Computed values

- bare Mo(110) slab, surface Mo atom (bonded to 10 Mo, and to Zn of the adsorbate; level with the adsorbate-free surface's top heavy atom; one of 3 alike) beside reacted ZnMe2 (split into CH3Zn (on Mo) and CH3 (on Mo)), θ = 0.89 nm⁻²: PBEsol ΔSCF on r2SCAN+rVV10 geometries (remark: its lab check passed, but had no case like this; other products may be lower) core-level Mo 3d5/2 binding energy (from the Fermi level, calibrated to one measured line) 227.63 eV, core-level Mo 3d5/2 binding-energy shift (relative to the substrate's own line) -0.27 eV